an intermediate of the gas-phase protolysis PtH(CH3)(cod) + H2 → PtH2(cod) + CH4, singlet, whose only reacting bonds are the old Pt-C and the new Pt-H; cod: 1,5-cyclooctadiene
functional: ωB97X-D3(BJ)
d(H–C) for the bond formed by the reaction: 2.50 Å
H-C MBO (bond formed on reaction): 0.00

the transition state of the gas-phase protolysis Rh(CH2CHCHCH2)Cp + CH3CH2OH → Rh(CH2CHCHCH2)(CH3CH2O) + CpH, singlet path
functional: ωB97X-D3(BJ)
r_H–C (forming bond): 1.32 Å
Mayer bond order of the forming H-C bond: 0.56